Calculated properties

Formula	Space group	Case	Theory	Magnetic moment [μB per atom]
KFeO$_{3}$	Pm-3m	-	LAK	0.90
RuNi5	Amm2	+2.4% biaxial strain in the (010) plane	DFT-r2SCAN	0.78